Calculated properties

- InGaZnO4 (amorphous), Zn atom (bonded to 3 O; 3.16 Å from the defect) at an O vacancy holding one H (charge -1; as H on metal; the missing O was bonded to 3 In and 1 Zn; nearest metals Zn at 1.5 Å, Zn at 1.7 Å, Zn at 1.8 Å, Zn at 2.4 Å and Zn at 3.2 Å): r2SCAN meta-GGA (remark: such values missed their lab check; a learned potential made the glass; metals trap two of the electrons, and in HSE06 such forms are almost never as stable as charge +1; includes a lasting rearrangement of the glass) nuclear quadrupole coupling constant C_Q of ⁶⁷Zn 50.6 MHz, EFG tensor asymmetry 0.10